First-principles data

When the (100) surface plane of BeCd3S4 (I-42m, No. 121) (5.6 Å film) is calculated with DFT (LDA), the electron affinity is 5.36 eV. We ran DFT-PBEsol on a free-standing 2D crystal of ordered W0.5Mo0.5S0.5Se1.5 (P21/m, No. 11) (1 layer) (remark: doubtful) and found that its electron affinity is 4.01 eV. When a free-standing 2D crystal of AgHS (Aem2, No. 39) (4 layers) is calculated with r2SCAN+D3(BJ), the electron affinity is 3.42 eV. We ran DFT-PBEsol on the (11-20) surface plane of ordered Sn0.2Ge0.8Se0.4Te0.6 (R3m, No. 160) (4.1 Å film) and found that its electron affinity is 4.02 eV. In experiments on GeTe (R3m), the electron affinity is 4.2 eV (2e+20 carriers per cm³, from Al-Al2O3-GeTe junction, tunnelling). We ran r2SCAN+rVV10 on a free-standing 2D crystal of GeTe (P212121, No. 19) (1 layer) and found that its electron affinity is 3.59 eV. We ran r2SCAN+rVV10 on a free-standing 2D crystal of Ca2MnI6 and found that its electron affinity is 3.45 eV. When the (010) surface of LuSeO3Cl (Pnma) (6.8 Å film) is calculated with DFT-r2SCAN, the electron affinity is 2.56 eV. We ran SCAN+rVV10 on the (100) surface plane of K2PtSb2 (Cmcm, No. 63) (13.8 Å film) and found that its electron affinity is 2.32 eV. When the (11-20) surface plane of LiVSe2 (R3m, No. 160) (6.7 Å film) is calculated with SCAN+rVV10, the electron affinity is 4.81 eV. We ran WC on a free-standing 2D crystal of ZrSe2I2 and found that its electron affinity is 4.51 eV. We ran HSE06+D3(BJ) on a free-standing 2D crystal of VSn2PtS8 (Cm, No. 8) (2 layers) (remark: doubtful: this k-mesh is coarse for a metal) and found that its electron affinity is 6.00 eV. We ran TASK on the (110) surface plane of CsAuC2 (P4/mmm, No. 123) (16.7 Å film) and found that its electron affinity is 1.58 eV. When the (311) surface plane of Si (6.6 Å film, hydrogen-capped) is calculated with LAK, the electron affinity is 3.12 eV. We ran DFT-PBEsol on the (010) surface of Pb4SnSe2Te3 (Cm) (8.9 Å film) and found that its electron affinity is 3.90 eV. We ran DFT-PBEsol on the (11-20) surface plane of Ba2PdSe (R-3m, No. 166) (4.6 Å film) and found that its electron affinity is 2.21 eV. When the (100) surface plane of NaAgN2O4 (Fdd2, No. 43) (3.8 Å film) is calculated with DFT-PBEsol, the electron affinity is 3.50 eV. We ran mBEEF on the (100) surface of ZrPS (P4/nmm) (7.1 Å film) and found that its electron affinity is 4.61 eV. When the (010) surface plane of Ag2HgGeSSe3 (Cm, No. 8) (12.4 Å film) is calculated with HISS, the electron affinity is 4.81 eV. We ran DFT-r2SCAN on the (100) surface of CaYAgS3 (P21/m) (14.6 Å film) and found that its electron affinity is 4.34 eV. We ran rVV10 on a free-standing 2D crystal of ordered ReSe0.5Te1.5 (P-1, No. 2) (1 layer) and found that its electron affinity is 3.95 eV. We ran DFT-PBEsol on the (100) surface of BaAg2SiS2Te2 (C2) (17.8 Å film) (remark: doubtful: the cells may differ in a second way, such as a distortion that only some of them made, so their differences needn't come from the stated change) and found that its electron affinity is 4.11 eV. We ran DFT-PBEsol on the (100) surface plane of ordered HgS0.6Se0.4 (C2, No. 5) (9.5 Å film) and found that its electron affinity is 4.70 eV. When the (100) surface plane of Cu2SiSSe2 (Cmc21, No. 36) (11.4 Å film) is calculated with DFT-HSE06, the electron affinity is 3.32 eV. We ran r2SCAN+D3(BJ)-ATM on the (100) surface of Sr4BiTe2Br (I4/mmm) (16.4 Å film) and found that its electron affinity is 2.36 eV. When the (110) surface of FrInO2 (I-42d) (6.7 Å film) is calculated with r2SCAN+rVV10, the electron affinity is 2.98 eV. We ran LAK on the (111) surface of Rb2PdI6 (Fm-3m) (19.1 Å film) and found that its electron affinity is 5.37 eV. When the (11-20) surface plane of LuBiO3 (R3c, No. 161) (11.8 Å film) is calculated with BEEF-vdW, the electron affinity is 3.35 eV. We ran DFT-HSE06 on the (001) surface plane of CsYbI3 (Pnma, No. 62) (4.2 Å film) (remark: 4f levels left out) and found that its electron affinity is 2.32 eV. We ran HSE12 on the (10-10) surface plane of Cd2ZnS3 (P63mc, No. 186) (10.4 Å film) and found that its electron affinity is 3.76 eV. We ran optB88-vdW on the (10-10) surface plane of RbTlI2 (R-3m, No. 166) (7.2 Å film) and found that its electron affinity is 2.25 eV. When the (001) surface of AgBO2 (C2/c) (9.5 Å film) is calculated with DFT-PBEsol, the electron affinity is 4.38 eV. When the (11-20) surface plane of BeCdHgS3 (P3m1, No. 156) (7.8 Å film) is calculated with revTPSS, the electron affinity is 4.08 eV.